compound	symmetry	system	functional	remark	result
the gas-phase oxidative addition Rh(CH2CHCH2)(CO)2 + H2S → RhH(CH2CHCH2)(SH)(CO)2	-	-	ωB97X-D3(BJ)	a species has a lower, rearranged form; the path may end in a higher isomer of the product	entropy of reaction at 298 K and 1 bar -154.2 J/(mol K); zero-point energy difference (products minus reactants) 10.4 kJ/mol
amorphous gallium zinc oxide with an atomic Ga:Zn ratio of 5:1	-	O atom (bonded to 2 Ga and 1 Zn; 3.03 Å from the defect) at interstitial H (charge +1; as a hydroxyl; nearest metals Ga at 2.4 Å, Zn at 2.5 Å, Zn at 2.5 Å, Ga at 2.6 Å and Ga at 2.8 Å)	LAK on r²SCAN geometries	such values missed their lab check; a learned potential made the glass	oxygen-17 quadrupolar coupling C_Q 5.38 MHz
zinc-blende gallium arsenide	No. 216	interstitial titanium atom (Tiᵢ), net spin 2 μB at charge +2 and 3 μB at charge +1	DD-r²SCAN	such values missed their lab check	full width at half maximum of the emission band at 0 K for electron capture at charge +2 0.11 eV; full width at half maximum of the emission band at 0 K for hole capture at charge +1 0.11 eV
amorphous multicomponent oxide with In, Ga and Zn cations in a mole ratio of 2:3:1	-	O atom (bonded to 2 Ga and 1 Zn; 2.85 Å from the defect) at an O vacancy (charge +2; the missing O was bonded to 1 In, 2 Ga and 1 Zn; nearest metals In at 2.0 Å, Ga at 2.0 Å, Zn at 2.2 Å, Ga at 2.4 Å and Ga at 3.4 Å)	r²SCAN	not checked against measurements; a learned potential made the glass; includes a lasting rearrangement of the glass; without the cell's charged background, about 0.2 eV higher per unit of positive charge; with the core hole its sign may differ	initial-state O 1s core-level binding energy shift relative to the O average in the defect-free film -0.20 eV; O 1s binding energy shift in the initial-state approximation, relative to the same atom without the defect -0.15 eV
gas-phase addition MoO2(acac)2 + Si2H6 → Mo(SiH3O)2(acac)2	-	acac: acetylacetonate	r²SCAN-D4//ωB97X-D3(BJ)	not checked against measurements	enthalpy of reaction at 298 K -192.8 kJ/mol
isolated Cu atom adsorbed on Mo(110) covered by two pseudomorphic Pd overlayers	-	-	transition-state theory on RPBE with r²SCAN+rVV10's prefactor	not checked against measurements; the adatom is partly embedded, or the surface buckles under it; probably depends on the cell's size; the added element's arrangement is assumed; the prefactor is assumed, and may be tenfold off	rate constant k_ex(25 °C) per path for exchange with a surface atom 9.3e-05 s⁻¹; rate constant k_ex(100 °C) per path for exchange with a surface atom 0.20 s⁻¹; rate constant k_ex(250 °C) per path for exchange with a surface atom 1300 s⁻¹; rate constant k_ex(400 °C) per path for exchange with a surface atom 160000 s⁻¹
single Hf atom on freestanding h-BN monolayer with a 21.8° tilt grain boundary of pentagon-heptagon (5-7) pairs containing N-N bonds	-	-	rev-vdW-DF2 on r²SCAN+rVV10 geometries	not checked against measurements; the highest hop lies on one face, not in the crossing; assumes that the spin changes freely	through-plane migration barrier across the sheet from the deepest site 4.13 eV
β-Si3N4(0001) with 6.0 NH2 and 6.0 NH per nm²	-	N atom (in C2H10N3Si; bonded to 2 C and Si) of the adsorbed product of the step N-SiH(NMe2)2* + N2H4 → N-SiH(NMe2)(NHNH2)* + HNMe2 (earlier: SiH(NMe2)3 binds at N-H and loses NMe2 as HNMe2), coverage 0.67 per nm²	r²SCAN ΔSCF on r²SCAN+rVV10 geometries	not checked against measurements; the product may have lower forms	chemical shift ΔE_b of the N 1s core level relative to N with 2 C and one Si as bonded neighbours in an isolated HSi(NMe2)3 molecule -0.98 eV; N 1s XPS binding energy shift due to initial-state effects, relative to N attached to 2 C and Si in 3DMAS vapor -0.14 eV; screening contribution to the N 1s binding-energy shift relative to N bonded to 2 C and Si in tris(dimethylamino)silane vapour -0.84 eV